Calculated properties

Task: estimate the r2SCAN ΔSCF on HSE06 geometries result for an O atom (bonded to 4 Hf at 2.13 to 2.44 Å; 0.8 Å into the amorphous HfO2 from the SiO2/HfO2 interface nearest the channel's upper face) in a stack of HfO2/SiO2 on Si(001) (model 2) (remark: atoms' shifts narrowly missed their lab check; one small model of the interface; a final state kept from drawing electrons into an empty level; includes this model's interface dipole).
Answer: O 1s BE shift (vs. mean line inside the a-SiO2 on top of the channel) -1.05 eV

Q: What does r²SCAN give for scandium incorporated on the yttrium sublattice (Sc(Y)) in cubic Y2O3 (at the 8a Wyckoff position with 6 O nearest neighbours, average distance 2.28 Å) (remark: this charge state isn't settled)?
A: The r_min(Sc–O), charge state q = +1 is 2.07 Å and the distance of the Sc atom from the lattice site, charge +1 is 0.13 Å.

Q: What does RPBE//rev-vdW-DF2 give for the reaction CH3CCH3* → CH3CCH2* + H* on N/Ti-terminated TiN(100)?
A: The transition-state energy relative to the adsorbed reactant is 0.94 eV.

Q: What does HSE06 ΔSCF give for the mean line of the regular O atoms inside the amorphous Y2O3 in a stack of a-Y2O3 on a-SiO2 (remark: one small model of the interface)?
A: The O 1s core-level binding energy referenced to the a-Y2O3 VBM (calibrated against one experimental line) is 526.89 eV.

Task: estimate the PBE0-D3(BJ)/SMD//B3LYP-D4 result for the aqueous cleavage of the Si-Si bond of Si(OH)-Si under the dimer of a nine-atom cage cut from Si(100) and capped with H (a cluster model of silicon) by F⁻ (3 further explicit waters, etchant at 1 mol/L, associative path) (remark: this method missed its lab check).
Answer: activation free energy at 25 °C (largest rise from the reactants or any earlier minimum) 56.8 kJ/mol and log10 of the Eyring rate constant per bond (s⁻¹) at 25 °C and 1 M etchant 2.8

Task: estimate the LDA result for BaTiO3 (perovskite, 8 f.u. cell, 2 Zr in place of Ti) (one quasi-random realization, no residual stress) (remark: not checked against measurements).
Answer: total energy minus the combined energy of 0.75 BaTiO3 and 0.25 BaZrO3, each in the perovskite structure 34.0 meV per formula unit

Task: estimate the PBE0-D3(BJ) on r2SCAN+rVV10 geometries result for the reaction Si-O + NH3 → Si-NH2 + H-O of one molecule with one Si-O bond in a-SiO2 (normal density, bond-switching model) (attack on the Si of an SiO4 unit at one 1.63 Å bond chosen for a low saddle point, leaving O shared by 2 Si with a bridging angle of 133°) (remark: not checked against measurements; the glass is a bond-switching model; other bonds change too).
Answer: ΔE(free molecule + empty glass → pre-reaction complex) -0.55 eV

Q: What does r2SCAN+rVV10 give for a full inhibitor layer of chlorotrimethylsilane (bound by SiMe3Cl → SiC3H9* + Cl*) on bare Cu(111) (1.48 nm² cell, 2.0 molecules per nm²) (remark: this method missed its lab check on layers' densities and losses; this layer may not form)?
A: The average energy change of the reaction per molecule is -1.12 eV and the reaction energy of putting back the most weakly held molecule is -1.22 eV.